Crystal & Symmetry & System & Theory & Four-phonon scattering rate of heat-carrying phonons normalized to their total rate at 300 K (Boltzmann equation, r2SCAN functional) [%] & Cutoff MFP giving half of the total lattice thermal conductivity at 300 K by the BTE with the r2SCAN meta-GGA [nm] \\
\hline
Ni$_2$SbTe & No. 187 & temperature: 300 & r2SCAN & 11.3 & 9.5 \\